Computed values

With HSE06+rVV10 on r²SCAN+rVV10 geometries, we obtain for one Sb atom on free-standing monolayer 1H-MoSe2 with a vacancy of one Mo and three of its Se neighbours (cut from the upper face) (remark: the same calculation in r2SCAN+rVV10 missed its lab check) an E_b at the lowest-energy site, relative to the free atom (positive = bound) of 3.21 eV, an energy at the penetration transition state, referenced to the free atom of -2.18 eV, an energy at the most stable site relative to an adatom on the pristine sheet of -2.86 eV and a ΔE_TS for passing through the sheet (ref. adatom on pristine sheet) of -1.84 eV. Calculations on the Si_Cu–Si_Cu defect pair in Cu (copper) in Fm3̄m (108 atoms in the defect-free supercell) with PBEsol on rescaled r²SCAN geometries (remark: the same calculation in r2SCAN missed its lab check on indium's pairs in Cu and Ag; may not be converged with the k-mesh) yield a binding energy of the lowest-energy configuration found (positive = attractive) of 0.004 eV. Calculations on Ni single atom on pristine 1T-phase HfS₂ monolayer, free-standing with RPBE on r²SCAN+rVV10 geometries (remark: the same calculation in r2SCAN+rVV10 missed its lab check) yield an E_b at the lowest-energy site, relative to the free atom (positive = bound) of 3.65 eV and an energy at the penetration transition state, referenced to the free atom of -1.15 eV. With rev-vdW-DF2 on r²SCAN+rVV10 geometries, we obtain for an Ir adatom on substrate-free graphene with a 5/7-ring tilt grain boundary of misorientation 21.8° (remark: the same calculation in r2SCAN+rVV10 missed its lab check) an E_b at the lowest-energy site, relative to the free atom (positive = bound) of 2.22 eV, an energy at the penetration transition state, referenced to the free atom of 1.37 eV, an energy at the most stable site relative to an adatom on the pristine sheet of -0.71 eV and a ΔE_TS for passing through the sheet (ref. adatom on pristine sheet) of 2.87 eV. Calculations on one Rh atom on an ideal, vacancy-free GaS ML membrane (freestanding) with rev-vdW-DF2 on r²SCAN+rVV10 geometries (remark: the same calculation in r2SCAN+rVV10 missed its lab check) yield an E_b at the lowest-energy site, relative to the free atom (positive = bound) of 4.94 eV. Calculations on the Mg_Al-O_i pair in Al (aluminum) in Fm3̄m (108 atoms in the defect-free supercell) with RPBE on rescaled r²SCAN geometries (remark: not checked against measurements; takes r2SCAN's k-mesh correction, which is too large for this functional) yield a binding energy of the lowest-energy configuration found (positive = attractive) of 0.214 eV. With HSE06+rVV10 on r²SCAN+rVV10 geometries, we obtain for one W atom on free-standing graphene with a single C vacancy under 6% biaxial tensile strain (remark: the same calculation in r2SCAN+rVV10 missed its lab check) an E_b at the lowest-energy site, relative to the free atom (positive = bound) of 9.90 eV, an energy at the penetration transition state, referenced to the free atom of -8.46 eV, an energy at the most stable site relative to an adatom on the pristine sheet of -8.62 eV and a ΔE_TS for passing through the sheet (ref. adatom on pristine sheet) of -7.18 eV. With HSE06+rVV10 on r²SCAN+rVV10 geometries, we obtain for one Ga atom on free-standing monolayer 1H-WSe2 with a vacancy of one W and all its six Se neighbours (remark: the same calculation in r2SCAN+rVV10 missed its lab check; the empty opening is metastable) an E_b at the lowest-energy site, relative to the free atom (positive = bound) of 5.63 eV and an energy at the most stable site relative to an adatom on the pristine sheet of -4.73 eV. Calculations on one Ni atom on free-standing monolayer h-BN with a 21.8° tilt boundary of pentagons and heptagons, with N-N bonds with RPBE on r²SCAN+rVV10 geometries (remark: the same calculation in r2SCAN+rVV10 missed its lab check) yield an E_b at the lowest-energy site, relative to the free atom (positive = bound) of 1.86 eV, an energy at the penetration transition state, referenced to the free atom of 0.08 eV, an energy at the most stable site relative to an adatom on the pristine sheet of -1.43 eV and a ΔE_TS for passing through the sheet (ref. adatom on pristine sheet) of 0.51 eV. With r²SCAN+rVV10, we obtain for one Fe atom on unsupported 1T-PtSe₂ monolayer with one missing Pt atom (remark: this method missed its lab check; may not be converged; the atom pulls one of the sheet's from its place; a much deeper state that heals the lattice may be missing) an E_b at the lowest-energy site, relative to the free atom (positive = bound) of 7.63 eV, a most favourable site energy per Fe atom relative to bulk Fe of -2.74 eV and an energy at the most stable site relative to an adatom on the pristine sheet of -5.46 eV. Calculations on single In atom on suspended graphene with a one-ring pore (six C atoms removed) and N substituted at its 6 rim sites with HSE06+rVV10 on r²SCAN+rVV10 geometries (remark: the same calculation in r2SCAN+rVV10 missed its lab check) yield an E_b at the lowest-energy site, relative to the free atom (positive = bound) of 3.82 eV, an energy at the penetration transition state, referenced to the free atom of -3.58 eV, an energy at the most stable site relative to an adatom on the pristine sheet of -2.88 eV and a ΔE_TS for passing through the sheet (ref. adatom on pristine sheet) of -2.64 eV. Calculations on Y/1H-MoS₂ free-standing monolayer with one S2 double vacancy, both S atoms of a column removed (one Y atom) with RPBE on r²SCAN+rVV10 geometries (remark: the same calculation in r2SCAN+rVV10 missed its lab check) yield an E_b at the lowest-energy site, relative to the free atom (positive = bound) of 4.41 eV, an energy at the penetration transition state, referenced to the free atom of 0.83 eV, an energy at the most stable site relative to an adatom on the pristine sheet of -2.61 eV and a ΔE_TS for passing through the sheet (ref. adatom on pristine sheet) of 2.63 eV.